First-principles data

At the DFT (r2SCAN) level, Si [Fd-3m] (in tension along [100], other stresses relaxed) shows a Young's modulus E in the linear elastic regime of 136 GPa.
At the PBEsol (partly with r2SCAN force constants) + T-matrix and Boltzmann transport level, V on Si's site in beta-Si3N4 [P63/m] (charge -1, 2 unpaired electrons, no free-carrier scattering, averaged over directions) (remark: the same calculation in r2SCAN missed its lab check on dopants that give free carriers; the defect's scattering is probably a little low; leaves out scattering by the defect's spin or reorientation; this method makes the pure crystal's conductivity far too high; a defect's relative effect may be much too large) shows a defect concentration for a 10% reduction in lattice thermal conductivity at 300 K of 4.1e+18 cm^-3 and a defect concentration for a 50% reduction in lattice thermal conductivity at 300 K of 6.1e+19 cm^-3.
According to ωB97X-D3(BJ), gaseous NbO(NH2)3⁻ (doublet, anion of: triamidooxoniobium) has a ZPE of 2.070 eV.
At the DD-PBE0 on r2SCAN geometries level, an extra Al atom in amorphous Al3O3N (charge +3, Fermi level at mid-gap, mean over cells' lowest sites) (remark: not checked against measurements; a learned potential made the glass; the glass settled further in some cells) shows a solution energy relative to a free Al atom of -4.96 eV.
At the HSE06 ΔSCF on r2SCAN geometries level, a Ga atom (with a share of the trapped electrons; neighbours O at 1.91, 1.92 and 1.94 Å; nearest metal Zn at 2.51 Å; 1.72 Å from the defect) at an O vacancy holding one H (charge -1; as H on metal; the missing O was bonded to 1 Ga and 2 Zn; nearest metals Zn at 1.6 Å, Ga at 1.7 Å, Zn at 2.1 Å, Zn at 2.8 Å and Zn at 3.7 Å) in amorphous InGaZnO4 with a low mass density of 5.24 g cm⁻³ (remark: not checked against measurements; a learned potential made the glass; it may ionize in a larger cell; metals trap two of the electrons, and in HSE06 such forms are almost never as stable as charge +1; without the cell's charged background, about 0.2 eV higher per unit of positive charge) shows a ΔEB(Ga 2p) with respect to the pristine-film Ga average of -0.77 eV.
According to PBEsol on HSE06 geometries, a Fe substitutional on Si (FeSi) in α-quartz SiO2 (charge +1, spin 3/2, about C2 symmetry, nucleus: O with 1 Si at 1.66 Å and 1 Fe at 1.69 Å, 1.69 Å from the atom with the most spin, mean of 2 alike) has an isotropic ¹⁷O hyperfine constant A_iso of -26.2 MHz, an axial component of the ¹⁷O hyperfine tensor, (A∥ − A_iso)/2 of 4.82 MHz, a quadrupolar coupling constant χ of oxygen-17 of -3.45 MHz and an atomic spin population (Voronoi partitioning) of 0.194 electrons.
At the ωB97X-D3(BJ) level, gaseous W(SiCl3)Cl4 shows a total dipole moment of 1.17 D.
According to transition-state theory on rev-vdW-DF2//r2SCAN+rVV10, the reaction HfCp(NMe2)3 → C11H22HfN3* + H* (by C-H scission; HfCp(NMe2)3 = (cyclopentadienyl)tris(dimethylamido)hafnium) at a full inhibitor layer of octylphosphonic acid (bound by OctPO3H2 → PC8H18O3* + ½ H2; 5.4 per nm²), less one molecule per cell, on bare W(110) (1.48 nm² cell, gas at 10 Pa) (remark: not checked against measurements; a surface atom is drawn up, over an unknown barrier; from a constrained structure, not a true saddle; the final products' energy is unknown; the reference layer relaxed to a lower form; with estimated vibrations) has a log10(r_net / s⁻¹) per site at 150 °C, competing reactions neglected of -103.3, a log10(r_net / s⁻¹) per site at 250 °C, competing reactions neglected of -84.9 and a log10(r_net / s⁻¹) per site at 350 °C, competing reactions neglected of -72.4.
At the ωB97M-V/SMD//B3LYP-D4 level, the aqueous cleavage of the Si-N bond of Si(CH3)(NH2)2-NHSiH3 (a cluster model of SiCN) by F⁻ (3 further explicit waters, etchant at 1 mol/L, associative path) (remark: this method missed its lab check; the change with temperature is unreliable; ωB97M-V's Si-N barriers are far below those from measured etch rates) shows a ΔG‡(80 °C, largest rise from reactants or any earlier minimum) of 104.6 kJ/mol and a common logarithm of the transition-state theory (TST) rate per bond per second in 1 molar etchant at 80 °C of -2.6.
According to r2SCAN+rVV10, a lone molybdenum adatom on a pseudomorphic Cu monolayer film on Ir(111) (remark: this method missed its lab check on metal adatoms; the added element's arrangement is assumed; one such structure, met by chance) has an E_ads (free-atom reference) after it has entered or rearranged the surface of -4.763 eV.
At the DFT (r2SCAN) level, an O atom (bonded to 1 In and 2 Ga; 3.42 Å from the defect) (the higher in shift of 2 such) at interstitial H (charge +1; as a hydroxyl; nearest metals In at 2.6 Å, In at 2.7 Å, In at 2.7 Å, In at 3.0 Å and Ga at 3.0 Å) in indium gallium oxide (amorphous, 1 In per 1 Ga) (remark: not checked against measurements; a learned potential made the glass; includes a lasting rearrangement of the glass; without the cell's charged background, about 0.2 eV higher per unit of positive charge; with the core hole its sign may differ) shows an initial-state contribution to the O 1s binding energy shift from the average over O atoms in the defect-free film of 0.57 eV and an initial-state O 1s core-level shift (CLS) from the same atom's binding energy in the pristine structure of 0.06 eV.
According to DFT (LDA), wurtzite-type GaN containing Ge at 12.5% of cation sites and charge-balancing cation vacancies at 4.17% of cation sites (σ = 0, Ga40Ge6N48 SQS (one configuration), homogeneous P reversal, wurtzite → h-BN-like → inverted wurtzite) (remark: the same calculation in r2SCAN+rVV10 missed its lab check; real films switch at far lower fields) has a forward-switching intrinsic Ec, from the steepest gradient of the energy–polarization path of 37.8 MV/cm and an Ec,int from the path's maximum slope, backward direction of 36.3 MV/cm.
At the rev-vdW-DF2 on r2SCAN+rVV10 geometries level, the reaction Si-CH3 + H2O → Si-OH + CH4 of one molecule with one Si-CH3 bond in porous organosilica glass (SiCOH) with Me/Si = 2/3 (simulation cell: Si27C18O45H54) (a single typical 1.84 Å bond between the attacked Si (bound to 3 O, 1 C) and the leaving C (bound to 3 H, 1 Si, angles to the bond 111°, 111°, 112°)) (remark: not checked against measurements; the glass is a bond-switching model) shows a reactant complex energy with respect to the isolated molecule and the empty glass of -0.10 eV.
At the HSE06 on r2SCAN geometries level, 3C-SiC (F-43m) containing 1.5×10²¹ cm⁻³ of substitutional Ge_C (3.12% of the C sublattice) (neutral dopants arranged periodically, fixed undoped r2SCAN cell, without spin-orbit interaction) (remark: not checked against measurements; the valence band edge is ill-defined) shows a mean energy of the Ge p level in the valence band (above the valence band edge) of -0.19 eV, a bottom of the Ge p level in the valence band (above the valence band edge) of -0.19 eV, a top of the Ge p level in the valence band (above the valence band edge) of -0.19 eV, a filling of the Ge p level in the valence band of 100 % and a share on Ge of the Ge p level in the valence band of 30 %.
At the LAK on r2SCAN geometries level, a Zn atom (neighbours O at 1.89, 2.00, 2.05 and 2.06 Å; nearest metal In at 2.77 Å; 2.06 Å from the defect) at an O vacancy (charge +1; the missing O was bonded to 2 In and 1 Zn; nearest metals In at 2.0 Å, Zn at 2.1 Å, In at 2.3 Å, In at 3.1 Å and Zn at 3.8 Å) in amorphous In-Zn oxide (In:Zn = 1:1) (remark: a learned potential made the glass; it may ionize in a larger cell; this form is never the stable one in HSE06) shows a s-projected atomic spin population (PAW sphere) of -0.001 electrons, a np↑ − np↓ within the atomic PAW sphere of 0.001 electrons and a d-orbital spin population in the atom's PAW sphere of 0.009 electrons.
According to ωB97M(2) with measured sublimation enthalpies, the reaction Ru(tmm)(CO)3(g) + 2 O3(g) → Ru(s) + 2 CO2(g) + 5 CO(g) + 3 H2(g) (tmm: trimethylenemethane) (remark: the same calculation in ωB97M-V missed its lab check) has a ΔH_298K for the reaction of -12.89 eV.
According to DFT (r2SCAN), F-43m SiGe with [Pb_Ge] = 1.5×10²¹ cm⁻³ (6.25% of Ge sites) (ordered alloy, neutral dopants in a periodic supercell, undoped r2SCAN lattice parameters, without SOC) (remark: the same calculation in HSE06 missed its lab check; other states lie between the host-like edges) has a computed shift in bandgap energy from the undoped to the doped crystal (host-like band edges) of -0.090 eV.
At the ωB97M-V/SMD//B3LYP-D4 with no outer waters level, Ru(HSO4)(H2O)5²⁺ (aq) (octahedral, doublet, ligand bound by 1 sulfuryl O, protonated at sulfuryl O; ligand, in any protonation state: sulfate) shows a Wiberg bond order from Ru to the ligand's sulfuryl O of 0.46, a lowest Wiberg index between ruthenium and an aqua ligand of 0.34 and a greatest Ru–Ow Wiberg index among the water ligands of 0.42.
At the hybrid DFT (HSE06) level, an Al substitutional on Si (AlSi) in sinoite (Si2N2O) (charge +1, spin 1, about C1 symmetry, nucleus: Si with 1 O at 1.61 Å and 3 N at 1.70 to 1.76 Å, 1.76 Å from the atom with the most spin) (remark: the isotropic part lacks core polarization) shows a Si-29 contact hyperfine constant of 12.7 MHz and an anisotropic part b of the silicon-29 hyperfine interaction (where A∥ = a + 2b) of -0.24 MHz.
At the RPBE on rescaled r2SCAN geometries level, a free-standing 0.72 nm thick (100) film of NiAl [Pm-3m] (5 atomic layers, both faces Al-terminated, with 6.1 N atoms/nm² adsorbed in an ordered layer on the top face, 300 K, current along [011]) (remark: not checked against measurements) shows a G_ball/W of 8.11 G₀/nm, a G_ballistic/A of 0.862 ×10¹⁵ S/m², a specific ballistic conductance (G/A) divided by its bulk value of 0.865 and a CRTA conductivity divided by the bulk value at identical τ of 0.683.
According to r2SCAN+rVV10, Si on W's site in free-standing monolayer 2H-WS2 (remark: such values missed their lab check) has a (1+/0) level relative to the valence band maximum of -0.02 eV, a (1+/0) level's depth below the conduction band minimum of 2.00 eV, a Fermi-level position of the +1/0 charge-state transition, with the vacuum level as zero of -5.97 eV, a (0/1-) level relative to the valence band maximum of 1.12 eV, a (0/1-) level's depth below the conduction band minimum of 0.85 eV and a Fermi-level position of the 0/-1 charge-state transition, with the vacuum level as zero of -4.83 eV.
At the HSE06 ΔSCF on r2SCAN geometries level, the Cu interstitial (Cu_i) in alpha-Al2O3 (charge +1, atom: Al with 6 O at 1.85 to 2.00 Å and 1 Cu at 2.18 Å, 2.2 Å from the defect) (remark: such values missed their lab check, which had only other elements) shows an Al 2p BE shift vs. pristine crystal of 0.50 eV.
According to DFT (r2SCAN), an Y substitutional on Mo (YMo) in α-MoSi2 [I4/mmm, #139] (remark: not checked against measurements) has a V_rel of 14.4 Å^3, a biaxial strain coefficient of the formation energy, (001) plane, tensile strain positive of -254 meV/% and a dE_f/dε (uniaxial stress ∥ [100], tensile ε > 0) of -97 meV/%.
At the binary-encounter-Bethe (BEB) theory on Hartree-Fock orbitals with an ωB97M-V threshold level, gaseous SnMe3(CF3) (name: trimethyl(trifluoromethyl)tin) (remark: not checked against measurements) shows a Maxwellian electron-impact ionization rate coefficient at Te = 2 eV of 2.7e-16 m³/s, a Maxwellian electron-impact ionization rate coefficient at Te = 3 eV of 2.4e-15 m³/s, a Maxwellian electron-impact ionization rate coefficient at Te = 5 eV of 1.7e-14 m³/s and a Maxwellian electron-impact ionization rate coefficient at Te = 10 eV of 9.7e-14 m³/s.
According to r2SCAN + one-dimensional multiphonon theory with HSE06 coupling, a vacancy–Sn defect pair (VO–SnHf) in monoclinic HfO2 (oxygen site having 3 hafnium neighbours, mean distance 2.08 Å, excess of spin-up over spin-down worth 0 μB at charge 0 and 1 μB at charge -1) (remark: from an extrapolated curve; near or past the s-wave limit, so it only shows fast capture; such values missed their lab check badly, and real capture can be far faster) has an electron trapping cross-section at 300 K, direct multiphonon mechanism, trap charge 0 before capture of 1.9e-14 cm².
At the HISS level, the N dopant at the O site of amorphous In-Ga-O with cation ratio In:Ga = 1:5 (former O site (originally 3 × Ga at 1.91/2.06/2.07 Å, 1 × In at 2.33 Å), EF at CB edge, vs. 1/2 N2 and 1/2 O2) (remark: a learned potential made the glass; not checked against measurements, and a related check on crystals missed; a single hole may be bound too weakly; one site in one model) shows a formation energy in charge state 0 of 5.06 eV.
At the ωB97M-V/SMD//B3LYP-D4 level, the cleavage of the Si–C bond in Si(OH)3-CH2SiH3 (model cluster for SiC or SiCO) by aqueous OH⁻ (explicit solvation by 3 further H2O, 1 mol dm⁻³ etchant, by an associative mechanism) (remark: this method missed its lab check) shows a ΔG of the reactant complex vs. separated reactants (25 °C) of -6.7 kJ/mol, a Gibbs free energy change at 25 °C from the separated reactants to transition state 1 (Si-O bond-forming step) of 44.8 kJ/mol, a G(adduct intermediate) − G(separated reactants) at 25 °C of 29.0 kJ/mol, a Gibbs free energy change ΔG on going from the separated reactants to the second TS (Si–C scission and hydrogen transfer) at 25 °C of 89.8 kJ/mol and a ΔGPC relative to isolated reactants (T = 25 °C) of -92.7 kJ/mol.
According to ωB97M-V//ωB97X-D3(BJ), gaseous Ir(hfac)(C2H4) (name: (ethylene)(hexafluoroacetylacetonato)iridium) has a cation relaxation energy (E_relaxed − E_neutral geometry) of -0.12 eV and an energy change on structural relaxation of the anion after vertical electron attachment of -0.53 eV.
According to HSE06+rVV10 on r2SCAN+rVV10 geometries, lone Na adatom on a suspended 1H-MoS2 sheet, one layer thick, where the three S columns around one ring are vacant (remark: not checked against measurements) has a trans-sheet penetration energy barrier measured from the as-landed position of 3.73 eV.
According to CCSD(T)//ωB97X-D3(BJ), the process e⁻ + B2(OH)4 → HOBB(OH)2 + OH⁻ (dissociative attachment, gas phase) (parent molecule: tetrahydroxydiboron) (remark: not checked against measurements) has a thermochemical threshold at 0 K of 4.55 eV.
According to hybrid DFT (HSE06), Zn on Al's site in YAG (Y3Al5O12) [Ia-3d] (on the 24d site with 4 O neighbours at a mean 1.77 Å) (remark: the host's gap may be too narrow; not checked against measurements) has a (2+/1-) level relative to the valence band maximum of 0.83 eV and a (2+/1-) level's depth below the conduction band minimum of 5.46 eV.
At the HSE06+rVV10 on r2SCAN+rVV10 geometries level, one Al atom on free-standing monolayer 1T-PtSe2 with one Pt vacancy (remark: not checked against measurements; a trap on the path costs more to leave; from below, a trap on the path costs more to leave; leaving the opening costs more) shows a penetration barrier from above, relative to the landing site of 0.22 eV and a through-layer migration barrier for an atom landing on the lower face, relative to its landing site of 2.21 eV.